When the nearest metal to an H on metal at an O vacancy holding two H (charge 0) in amorphous In-Ga-Zn oxide (In:Ga:Zn = 1:1:2) is calculated with r2SCAN (remark: such values missed their lab check, which had only other elements; a learned potential made the glass; some sites include a lasting rearrangement of the glass), the size of the quadrupole coupling C_Q of ¹¹⁵In (mean over 7 sites where that is In) is 336 MHz, the size of the quadrupole coupling C_Q of ¹¹⁵In (lowest of 7 sites where that is In) is 193 MHz, the size of the quadrupole coupling C_Q of ¹¹⁵In (highest of 7 sites where that is In) is 506 MHz and the scatter (1σ) of the size of the quadrupole coupling C_Q of ¹¹⁵In (over 7 sites where that is In) is 111 MHz.

We ran r2SCAN on a metal with a share of the trapped electrons at interstitial H (charge -1; with two electrons trapped on metals) in a-InGaZnO4 (cooling rate 270 K/ps) (remark: such values missed their lab check, which had only other elements; a learned potential made the glass; some sites may ionize in a larger cell; some sites aren't minima in HSE06; some sites include a lasting rearrangement of the glass; most sites are probably less stable than at charge +1) and found that its size of the quadrupole coupling C_Q of ¹¹⁵In (mean over 38 sites where that is In) is 302 MHz, its size of the quadrupole coupling C_Q of ¹¹⁵In (lowest of 38 sites where that is In) is 111 MHz, its size of the quadrupole coupling C_Q of ¹¹⁵In (highest of 38 sites where that is In) is 540 MHz, its scatter (1σ) of the size of the quadrupole coupling C_Q of ¹¹⁵In (over 38 sites where that is In) is 82 MHz and its size of the quadrupole coupling C_Q of ¹¹⁵In (mean over the 18 sites where it's bonded to 4 O) is 279 MHz.

When a metal with a share of the trapped electrons at an O vacancy holding one H (charge -1; with two electrons trapped on metals) in amorphous In-Zn oxide (In:Zn = 2:1) is calculated with r2SCAN (remark: such values missed their lab check, which had only other elements; a learned potential made the glass; most sites may ionize in a larger cell; some sites aren't minima in HSE06; some sites include a lasting rearrangement of the glass; most sites are probably less stable than at charge +1), the size of the quadrupole coupling C_Q of ¹¹⁵In (mean over the 16 sites where it's bonded to 4 O) is 225 MHz.

We ran LAK on r²SCAN geometries on a metal with a share of the trapped electrons at interstitial H (charge -1; with two electrons trapped on metals) in non-crystalline In–Ga–Zn oxide with [In]:[Ga]:[Zn] = 4:1:1 (remark: such values missed their lab check, which had only other elements; a learned potential made the glass; some sites may ionize in a larger cell; some sites aren't minima in HSE06; most sites include a lasting rearrangement of the glass; most sites are probably less stable than at charge +1) and found that its size of the quadrupole coupling C_Q of ¹¹⁵In (mean over 46 sites where that is In) is 268 MHz, its size of the quadrupole coupling C_Q of ¹¹⁵In (lowest of 46 sites where that is In) is 71 MHz, its size of the quadrupole coupling C_Q of ¹¹⁵In (highest of 46 sites where that is In) is 447 MHz, its scatter (1σ) of the size of the quadrupole coupling C_Q of ¹¹⁵In (over 46 sites where that is In) is 79 MHz, its size of the quadrupole coupling C_Q of ¹¹⁵In (mean over the 13 sites where it's bonded to 3 O) is 315 MHz and its size of the quadrupole coupling C_Q of ¹¹⁵In (mean over the 23 sites where it's bonded to 4 O) is 257 MHz.

When the metal atom (of those within 4 Å) whose 1s level changes most at interstitial H (charge +1) in amorphous In-Zn-O with In:Zn = 5:1 is calculated with r2SCAN (remark: such values missed their lab check, which had only other elements; a learned potential made the glass; some sites include a lasting rearrangement of the glass), the size of the quadrupole coupling C_Q of ¹¹⁵In (mean over 21 sites where that is In) is 212 MHz, the size of the quadrupole coupling C_Q of ¹¹⁵In (lowest of 21 sites where that is In) is 71 MHz, the size of the quadrupole coupling C_Q of ¹¹⁵In (highest of 21 sites where that is In) is 326 MHz, the scatter (1σ) of the size of the quadrupole coupling C_Q of ¹¹⁵In (over 21 sites where that is In) is 80 MHz, the size of the quadrupole coupling C_Q of ¹¹⁵In (mean over the 3 sites where it's bonded to 4 O) is 231 MHz and the size of the quadrupole coupling C_Q of ¹¹⁵In (mean over the 11 sites where it's bonded to 5 O) is 253 MHz.

When a metal with a share of the trapped electrons at an O vacancy (charge 0) in amorphous In-Ga-Zn oxide (In:Ga:Zn = 3:1:1) is calculated with HSE06 on r²SCAN geometries (remark: such values missed their lab check, which had only other elements; a learned potential made the glass; some sites may ionize in a larger cell; some sites aren't minima in HSE06; some sites include a lasting rearrangement of the glass), the size of the quadrupole coupling C_Q of ¹¹⁵In (mean over the 8 sites where it's bonded to 5 O) is 163 MHz.

We ran HSE06 on r²SCAN geometries on a metal with a share of the trapped electrons at an O vacancy holding one H (charge -1; with two electrons trapped on metals) in non-crystalline In–Ga–Zn oxide with [In]:[Ga]:[Zn] = 5:1:3 (remark: such values missed their lab check, which had only other elements; a learned potential made the glass; most sites may ionize in a larger cell; most sites are probably less stable than at charge +1) and found that its size of the quadrupole coupling C_Q of ¹¹⁵In (mean over 30 sites where that is In) is 265 MHz, its size of the quadrupole coupling C_Q of ¹¹⁵In (lowest of 30 sites where that is In) is 88 MHz, its size of the quadrupole coupling C_Q of ¹¹⁵In (highest of 30 sites where that is In) is 443 MHz, its scatter (1σ) of the size of the quadrupole coupling C_Q of ¹¹⁵In (over 30 sites where that is In) is 92 MHz, its size of the quadrupole coupling C_Q of ¹¹⁵In (mean over the 20 sites where it's bonded to 4 O) is 253 MHz and its size of the quadrupole coupling C_Q of ¹¹⁵In (mean over the 6 sites where it's bonded to 5 O) is 205 MHz.

When the nearest metal to an H on metal at an O vacancy holding two H (charge 0) in amorphous In-Zn-O with In:Zn = 1:1 is calculated with r2SCAN (remark: such values missed their lab check, which had only other elements; a learned potential made the glass; some sites aren't minima in HSE06; some sites include a lasting rearrangement of the glass), the size of the quadrupole coupling C_Q of ¹¹⁵In (mean over 8 sites where that is In) is 249 MHz, the size of the quadrupole coupling C_Q of ¹¹⁵In (lowest of 8 sites where that is In) is 102 MHz, the size of the quadrupole coupling C_Q of ¹¹⁵In (highest of 8 sites where that is In) is 396 MHz and the scatter (1σ) of the size of the quadrupole coupling C_Q of ¹¹⁵In (over 8 sites where that is In) is 91 MHz.